Mo4Cr3Nb2 (space group P-3m1, trigonal) by PBEsol → lowest optical phonon frequency at Γ (imaginary shown as negative) 133.2 cm⁻¹
MgCl2, freestanding sheet, biaxially strained in plane by +1% by HSE06 → lowest optical phonon frequency at Γ (imaginary shown as negative) 153.5 cm⁻¹
CH3N3O2S (space group P-1, triclinic), external pressure of 1.5 GPa by PET-MAD-S 1.6+D3(BJ) (machine-learned potential) → lowest optical phonon frequency at Γ (imaginary shown as negative) 61.65 cm⁻¹
TiHfCN (space group P4/mmm) by optB88-vdW → lowest optical phonon frequency at Γ (imaginary shown as negative) 217.1 cm⁻¹
Cu5W (space group P-62m, hexagonal) by EAM (force field) → lowest optical phonon frequency at Γ (imaginary shown as negative) 52.08 cm⁻¹
Ba3SrZn2O6 (space group C2) by MACE-MPA-0 (machine-learned potential) → lowest optical phonon frequency at Γ (imaginary shown as negative) -70.32 cm⁻¹
Al4CuAg2Ni (space group P3m1, trigonal) by PET-OMat-S (machine-learned potential) → lowest optical phonon frequency at Γ (imaginary shown as negative) 42.61 cm⁻¹
PtKH3 (space group P63/mmc, hexagonal) by r2SCAN → lowest optical phonon frequency at Γ (imaginary shown as negative) -330.2 cm⁻¹
hcp Mg, +2% isotropic strain within the (0001) plane by r2SCAN (remark: doubtful: the k-mesh, or the interpolation on it, may be too coarse) → lowest optical phonon frequency at Γ (imaginary shown as negative) 135.7 cm⁻¹
ZnHg3Se2Te2 (space group R3m, rhombohedral) by PET-OMat-S (machine-learned potential) → lowest optical phonon frequency at Γ (imaginary shown as negative) 18.76 cm⁻¹
As2SeS2O2 (space group C2/c, monoclinic) by MACE-MPA-0+D3(BJ) (machine-learned potential) → lowest optical phonon frequency at Γ (imaginary shown as negative) 58.41 cm⁻¹
GaYBr6 (space group Fm-3m, cubic) by LDA → lowest optical phonon frequency at Γ (imaginary shown as negative) -45.94 cm⁻¹
AlGaIn2Sb4 (space group Amm2, orthorhombic) by vdW-DF-C09 → lowest optical phonon frequency at Γ (imaginary shown as negative) 30.52 cm⁻¹
Ir2Ru4Mn3Hf3 (space group P4/mmm, tetragonal) by SevenNet-l3i5 (machine-learned potential) → lowest optical phonon frequency at Γ (imaginary shown as negative) 52.39 cm⁻¹
Ni2PtCo3Fe2 (space group Pmm2, orthorhombic) by MACE-MPA-0 (machine-learned potential) → lowest optical phonon frequency at Γ (imaginary shown as negative) 105.4 cm⁻¹
Cu15Pt (space group P-6m2, hexagonal) by EAM (force field) → lowest optical phonon frequency at Γ (imaginary shown as negative) 59.14 cm⁻¹